Crystal	Case	Method	Remark	Oxygen-17 quadrupolar coupling C_Q [MHz]
reduced-density amorphous InGaZnO$_{4}$ (ρ = 5.24 g cm⁻³)	O atom (bonded to 1 In and 2 Ga; 3.80 Å from the defect) at interstitial H (charge -1; as a hydroxyl; nearest metals Ga at 2.5 Å, Ga at 2.7 Å, In at 2.7 Å, Ga at 3.3 Å and Zn at 3.3 Å)	HSE06 on r2SCAN geometries	such values missed their lab check; a learned potential made the glass; metals trap two of the electrons, and in HSE06 such forms are almost never as stable as charge +1; includes a lasting rearrangement of the glass	4.52